Compound; System; Method; C-Zn distance at the transition state (a bond that the reaction forms) [Å]; Zn-O distance at the transition state (a bond that the reaction forms) [Å]; Zn-C distance at the transition state (a bond that the reaction breaks) [Å]; Lower bound on the transition state's imaginary frequency [cm-1]
pristine wurtzite ZnO(10-10); "reaction ZnEt* → Zn* + Et* (further dissociation; following ZnEt2 → ZnEt* + Et*; the grafted Zn is bonded to one O of the surface), 1.34 nm² surface cell"; r2SCAN+rVV10; 2.20; 1.85; 4.33; 58